compound; case; functional; remark; charge state stable for all Fermi levels in the Si band gap [e]
O-vacancy defect near the interface between SiO2 and Si(111); layer: amorphous SiO2, distance from interface 2: 3.8 Å, bonded atoms: 2 Si; HSE06; "one site in one model; shallow levels aren't counted"; 0.00